Computed values

We ran r2SCAN on the (111) surface of Ta$_2$FeOsAl$_2$ in C2/m and found that its surface energy is 2.62 J/m².

When the (02-21) surface of ScTaMnCo3 in R3m is calculated with r2SCAN, the surface energy is 2.34 J/m².